Simulation summary

Q: What does rigid-ion Morse (force field) give for MgAl2TiO6 (#123)?
A: The lowest zone-centre optic mode frequency (negative when imaginary) is -247.2 cm⁻¹.

Task: estimate the PBE result for Co2NiSi6 (P-3m1) (+5.4% shear strain between [1-100] and [11-20]).
Answer: calculated band-gap energy 0.00 eV

Task: estimate the r2SCAN result for Cs4Si3Se3 (Fmm2).
Answer: density of states within about 0.2 eV of the Fermi energy 0.265 states/eV per atom

Q: What does PBE give for a two-dimensional crystal of lead selenide (PbSe)?
A: The IP is 4.50 eV.

Q: What does r2SCAN give for WMo3C4 (Pmm2) (+2.4% biaxial strain in the (001) plane, other dimensions held)?
A: The average nearest-neighbour interatomic distance is 2.225 angstrom, the d_min(C–first shell) is 2.217 angstrom and the maximum first-shell C–neighbour separation r_max is 2.248 angstrom.

Task: estimate the PBEsol result for fcc magnesium.
Answer: bulk modulus B0 37 GPa
In the lab, Mg (P63/mmc) shows a bulk modulus of 35.4 GPa (isothermal).

Q: What does PBEsol give for LuYZrTa (#25) (-0.75% equibiaxial strain in (001))?
A: The V/N is 23.3 Å3/atom.

Q: What does r2SCAN give for HfSnO4 (#123) (at p = 4 GPa)?
A: The relative change in volume ΔV/V0 is -1.573 %.

Q: What does r2SCAN give for KCu4Se3 (#123) (+2.4% uniaxial deformation along [100])?
A: The unit-cell parameter c is 9.698 angstrom, the crystal density is 5.616 g/cm³, the average nearest-neighbour interatomic distance is 2.563 angstrom, the d_min(Cu–first shell) is 2.417 angstrom, the maximum first-shell Cu–neighbour separation r_max is 2.844 angstrom and the mean lateral strain ε_lat is -0.704 %.
Experiment gives unstrained KCu4Se3 (P4/mmm) a = 4.019, c = 9.72 Å.

Q: What does HSE06 give for a sheet of MnFeSSe (remark: doubtful)?
A: The largest local spin magnetic moment μ_spin is 3.882 Bohr magnetons.

Task: estimate the HSE06 result for a sheet of V2O5 (+3% uniaxial strain along a shortest lattice vector, other dimensions held).
Answer: electron affinity χ 6.20 eV

Task: estimate the PBEsol result for a sheet of SrHfTe6 (+1% biaxial strain in its plane).
Answer: average nearest-neighbour interatomic distance 3.066 angstrom, vertical distance between the top and bottom atoms 9.071 angstrom, d_min(Te–first shell) 2.905 angstrom and maximum first-shell Te–neighbour separation r_max 3.779 angstrom